Crystal; Space group; System; Functional; Result
Rb₂Zr(IO₃)₆; R3̄; at T = 600 K; r²SCAN; "lattice thermal conductivity (kL) 0.84 W/m·K; lattice contribution to thermal conductivity in the isotopically pure limit 0.84 W/m·K; lattice thermal conductivity of a polycrystal with 100 nm grains 0.80 W/m·K; phononic thermal diffusivity 0.36 mm²/s; volumetric heat capacity at constant volume 2.29 MJ/(m³ K); heat-capacity-weighted mean anharmonic linewidth relative to frequency (%) 7.7"
Ba2NdAlO5; P21; at 300 K; r²SCAN; "κL along a 0.96 W/m·K; phonon thermal conductivity along b 1.0 W/m·K; phonon thermal conductivity parallel to c 0.91 W/m·K"
CuMgO₂; I4₁/amd; at T = 600 K; r²SCAN; "lattice thermal conductivity (kL) 9.2 W/m·K; lattice contribution to thermal conductivity in the isotopically pure limit 9.2 W/m·K; lattice thermal conductivity of a polycrystal with 100 nm grains 5.6 W/m·K; phononic thermal diffusivity 2.2 mm²/s; volumetric heat capacity at constant volume 4.07 MJ/(m³ K); heat-capacity-weighted mean anharmonic linewidth relative to frequency (%) 5.9"
LiCaVF₆; P312; at T = 300 K; r2SCAN+U; "lattice thermal conductivity (kL) 3.3 W/m·K; lattice contribution to thermal conductivity in the isotopically pure limit 3.3 W/m·K; lattice thermal conductivity of a polycrystal with 100 nm grains 2.8 W/m·K; phononic thermal diffusivity 1.2 mm²/s; volumetric heat capacity at constant volume 2.81 MJ/(m³ K); heat-capacity-weighted mean anharmonic linewidth relative to frequency (%) 5.6"
MnZrSnO₆; P4₂nm; at T = 300 K; r2SCAN+U; "lattice thermal conductivity (kL) 15 W/m·K; lattice contribution to thermal conductivity in the isotopically pure limit 16 W/m·K; lattice thermal conductivity of a polycrystal with 100 nm grains 9.1 W/m·K; phononic thermal diffusivity 5.7 mm²/s; volumetric heat capacity at constant volume 2.70 MJ/(m³ K); heat-capacity-weighted mean anharmonic linewidth relative to frequency (%) 1.2"
MgTiO₃; P1̄; at T = 600 K; r²SCAN; "lattice thermal conductivity (kL) 6.1 W/m·K; lattice contribution to thermal conductivity in the isotopically pure limit 6.2 W/m·K; lattice thermal conductivity of a polycrystal with 100 nm grains 4.6 W/m·K; phononic thermal diffusivity 2.3 mm²/s; volumetric heat capacity at constant volume 2.65 MJ/(m³ K); heat-capacity-weighted mean anharmonic linewidth relative to frequency (%) 4.4"
Mg₃NiO₄; Pm3̄m; at T = 300 K; r2SCAN+U; "lattice thermal conductivity (kL) 38 W/m·K; lattice contribution to thermal conductivity in the isotopically pure limit 40 W/m·K; lattice thermal conductivity of a polycrystal with 100 nm grains 16 W/m·K; phononic thermal diffusivity 11 mm²/s; volumetric heat capacity at constant volume 3.38 MJ/(m³ K); heat-capacity-weighted mean anharmonic linewidth relative to frequency (%) 0.88"
La₄N₂Te₃; C2/m; at T = 300 K; r2SCAN+rVV10; "lattice thermal conductivity (kL) 2.0 W/m·K; lattice contribution to thermal conductivity in the isotopically pure limit 2.0 W/m·K; lattice thermal conductivity of a polycrystal with 100 nm grains 1.6 W/m·K; phononic thermal diffusivity 1.5 mm²/s; volumetric heat capacity at constant volume 1.33 MJ/(m³ K); heat-capacity-weighted mean anharmonic linewidth relative to frequency (%) 1.6"
InAlP2; P-4m2; at 300 K; r²SCAN; "lattice thermal conductivity (kL) 38 W/m·K; lattice contribution to thermal conductivity in the isotopically pure limit 38 W/m·K; lattice thermal conductivity of a polycrystal with 100 nm grains 14 W/m·K; phononic thermal diffusivity 24 mm²/s; volumetric heat capacity at constant volume 1.56 MJ/(m³ K); heat-capacity-weighted mean anharmonic linewidth relative to frequency (%) 0.54"
Si₂Se; Cmcm; at T = 600 K; r2SCAN+rVV10; "κL along a 12 W/m·K; phonon thermal conductivity along b 1.0 W/m·K; phonon thermal conductivity parallel to c 14 W/m·K"
KCeSiS₄; P2₁; at T = 600 K; r2SCAN+rVV10; "κL along a 0.58 W/m·K; phonon thermal conductivity along b 0.64 W/m·K; phonon thermal conductivity parallel to c 0.41 W/m·K"
NiSnO₃; R3c; at T = 300 K; r2SCAN+U; "lattice thermal conductivity (kL) 20 W/m·K; lattice contribution to thermal conductivity in the isotopically pure limit 20 W/m·K; lattice thermal conductivity of a polycrystal with 100 nm grains 9.2 W/m·K; phononic thermal diffusivity 6.9 mm²/s; volumetric heat capacity at constant volume 2.87 MJ/(m³ K); heat-capacity-weighted mean anharmonic linewidth relative to frequency (%) 1.2"
SrScO(AsO₄); C2/c; at T = 300 K; r²SCAN; "κL along a 3.0 W/m·K; phonon thermal conductivity along b 2.4 W/m·K; phonon thermal conductivity parallel to c 2.5 W/m·K"
Mg₃Nb₂O₈; Cmce; at T = 600 K; r²SCAN; "κL along a 5.0 W/m·K; phonon thermal conductivity along b 3.6 W/m·K; phonon thermal conductivity parallel to c 5.0 W/m·K"
SrSiN₂; P2₁/c; at T = 300 K; r²SCAN; "lattice thermal conductivity (kL) 4.2 W/m·K; lattice contribution to thermal conductivity in the isotopically pure limit 4.3 W/m·K; lattice thermal conductivity of a polycrystal with 100 nm grains 3.5 W/m·K; phononic thermal diffusivity 2.1 mm²/s; volumetric heat capacity at constant volume 2.06 MJ/(m³ K); heat-capacity-weighted mean anharmonic linewidth relative to frequency (%) 1.9"
GeSi₂As₄; I4̄2m; at T = 300 K; r²SCAN; "lattice thermal conductivity (kL) 15 W/m·K; lattice contribution to thermal conductivity in the isotopically pure limit 15 W/m·K; lattice thermal conductivity of a polycrystal with 100 nm grains 7.7 W/m·K; phononic thermal diffusivity 9.0 mm²/s; volumetric heat capacity at constant volume 1.67 MJ/(m³ K); heat-capacity-weighted mean anharmonic linewidth relative to frequency (%) 0.48"